Crystal, Case, Theory, Remark, Result
non-crystalline In-Ga oxide of metal composition In:Ga = 3:1, O atom (of those within 4 Å) whose 1s level changes most at an O vacancy (charge +2), LAK with a full core hole on r2SCAN geometries, such values missed their lab check; a learned potential made the glass; some sites include a lasting rearrangement of the glass, "SD (1σ) of the shift in O K-edge XANES centroid energy over 16 sites 0.26 eV; site-averaged oxygen K-edge X-ray absorption centroid shift (5 sites bonded to 2 indium and 1 gallium atoms, each referenced to the same atom without the defect) -0.09 eV; site-averaged oxygen K-edge X-ray absorption centroid shift (4 sites bonded to 3 indium and 1 gallium atoms, each referenced to the same atom without the defect) -0.14 eV; shift of the centroid of the O K-edge absorption (relative to the same atom without the defect, mean over the 4 sites where it's bonded to 4 In) -0.13 eV"
amorphous In-Ga-Zn oxide (In:Ga:Zn = 10:1:1), hydroxyl's O at interstitial H (charge +1), r2SCAN with half a core hole, such values missed their lab check; a learned potential made the glass; some sites aren't minima in HSE06; some sites include a lasting rearrangement of the glass, "SD (1σ) of the shift in O K-edge XANES centroid energy over 15 sites 0.21 eV; shift of the centroid of the O K-edge absorption (relative to the same atom without the defect, mean over the 4 sites where it's bonded to 2 In) 1.62 eV; site-averaged oxygen K-edge X-ray absorption centroid shift (4 sites bonded to 2 indium and 1 zinc atoms, each referenced to the same atom without the defect) 1.37 eV; shift of the centroid of the O K-edge absorption (relative to the same atom without the defect, mean over the 7 sites where it's bonded to 3 In) 1.47 eV"